Computed values

Formula	Case	Method	Remark	Result
Si-transfer step from adsorbed SiCHCH2 to the Cu(111) surface, SiCHCH2* → CH2CH* + Si*	-	r2SCAN+rVV10//rev-vdW-DF2	the same calculation in rev-vdW-DF2 missed its lab check; the saddle has no imaginary mode on a rigid slab	Ea from the adsorbed reactant 0.84 eV
surface reaction CH2NH2_ads → CH2NH_ads + H_ads on RhAl(110), Al/Rh termination	-	optB88-vdW//rev-vdW-DF2	the same calculation in rev-vdW-DF2 missed its lab check	Ea from the adsorbed reactant 1.01 eV
the reaction W(CH2)* → W* + CH2* on W(110)	-	rev-vdW-DF2	this method missed its lab check	Ea from the adsorbed reactant 0.22 eV
surface reaction CH3CH2CH2C_ads → CH3CH2CHC_ads + H_ads on TiN(100), N/Ti termination	-	optB88-vdW//rev-vdW-DF2	the same calculation in rev-vdW-DF2 missed its lab check	Ea from the adsorbed reactant 0.92 eV
the reaction Rh(MeCp)(chd)* → Rh(cyclo[C(CH2)CHCHCHCH])(chd)* + H* on Rh(111)	chd: 1,3-cyclohexadiene	RPBE//rev-vdW-DF2	the reactant is unbound in this method, so this means little	Ea from the adsorbed reactant 0.53 eV
reaction Ru(CH3C(O)CC(CH3)O)* → Ru* + CH3C(O)CC(CH3)O* on Ru/Si-terminated CsCl-type RuSi(110)	-	RPBE//rev-vdW-DF2	the saddle has no imaginary mode on a rigid slab	Ea from the adsorbed reactant 0.63 eV
the reaction SiHI* → SiH* + I* on Si-terminated tetragonal MoSi2(112)	-	r2SCAN+rVV10//rev-vdW-DF2	the same calculation in rev-vdW-DF2 missed its lab check; the surface itself rearranges	Ea from the adsorbed reactant 0.18 eV
SiH3OC(CF3)(CHC(CF3)(O))_ad → hfac_ad + SiH3_ad at the iridium (211) surface	hfac: hexafluoroacetylacetonate	RPBE//rev-vdW-DF2	it probably has a faster way to split; only an estimate, as no saddle converged; a reactant or product has no intact minimum; further bonds break past the saddle	Ea from the adsorbed reactant 0.27 eV; ETS relative to the gas-phase reactant -0.49 eV
CHOH(a) → CH(a) + OH(a) on the cobalt (0001) surface	-	optB88-vdW//rev-vdW-DF2	the same calculation in rev-vdW-DF2 missed its lab check	Ea from the adsorbed reactant 0.52 eV
breakdown of CCHCHCHC already adsorbed on ruthenium (10-11) into CHCHCHC* and adsorbed C	-	optB88-vdW//rev-vdW-DF2	the same calculation in rev-vdW-DF2 missed its lab check	Ea from the adsorbed reactant 1.33 eV
the reaction CpH* → (Cp)* + H* on Si-terminated MnP-type RhSi(011) (axes b < a < c)	-	r2SCAN+rVV10//rev-vdW-DF2	the same calculation in rev-vdW-DF2 missed its lab check	Ea from the adsorbed reactant 1.15 eV; ETS relative to the gas-phase reactant -0.86 eV
MoO2Br2(ads) → MoO2Br(ads) + Br(ads) on Mo(110) at a Zn precoverage of 14.3 nm⁻²	1.12 nm² cell	rev-vdW-DF2	this method missed its lab check on clean surfaces' barriers; the barrier may be far too high, as the path may not begin at the reactant's lowest pose; DFT didn't follow the whole path	Ea from the adsorbed reactant 0.50 eV; ETS relative to the gas-phase reactant -0.83 eV
the reaction CH3C(CH)CH3* → CH3C(C)CH3* + H* on Ni(111)	-	RPBE//rev-vdW-DF2	-	Ea from the adsorbed reactant 0.26 eV
the reaction CH* → C* + H* on Al-terminated RuAl(100)	-	r2SCAN+rVV10//rev-vdW-DF2	the same calculation in rev-vdW-DF2 missed its lab check; the barrier may be too low, as DFT didn't follow the whole path	Ea from the adsorbed reactant 1.45 eV
elementary step MoO(NH2)Cl* → MoO(NH2)* + Cl* on β-Mo2N(001) (Mo/N termination)	-	RPBE//rev-vdW-DF2	-	Ea from the adsorbed reactant 0.05 eV
CH3C(C)CH* → CH3CC* + CH* step on the Al-terminated (110) facet of γ-TiAl	-	r2SCAN+rVV10//rev-vdW-DF2	the same calculation in rev-vdW-DF2 missed its lab check; the slab's lower magnetic state isn't used	Ea from the adsorbed reactant 0.48 eV